| Formula | Symmetry | System | Functional | Result |
|---|---|---|---|---|
| ZnMg2S2Se | Cmc21, #36 | - | r2SCAN+D3(BJ)-ATM+SOC | theoretical smallest direct gap 3.287 eV |
| B1 lanthanum mononitride | - | - | rSCAN | theoretical band gap 0.20 eV |
| (001)-oriented Ni2PtCo3 surface | I41/amd, #141 | slab thickness = 15.8 Å | GGA-PBEsol | mean distance to the nearest neighbour 2.462 Å; distance between the film's outermost nuclei 14.00 Å; shortest distance between two atoms 2.428 Å |
| AgCu2TiS4 | I-42m | - | LDA | density of states within about 0.4 eV of the Fermi level 0.634 states/eV per atom |